Simulation summary

hydroxylated α-Al2O3(0001), with 5.1 terminal OH and 5.1 bridging OH per nm², Cl atom (bonded to Al of the surface) of reacted SiMe3Cl (split into C3H9Si (on O) and Cl (on Al)), coverage 0.73 per nm²
functional: r2SCAN ΔSCF on r2SCAN+rVV10 geometries
remark: not checked against measurements; other products may be lower
Cl 2p3/2 XPS chemical shift from Cl bound to Si in gas-phase chlorotrimethylsilane (TMSCl): -0.29 eV
initial-state part of the Cl 2p3/2 shift (relative to Cl bonded to Si in gaseous SiMe3Cl): 0.59 eV
final-state (screening) part of the Cl 2p3/2 shift (relative to Cl bonded to Si in gaseous SiMe3Cl): -0.88 eV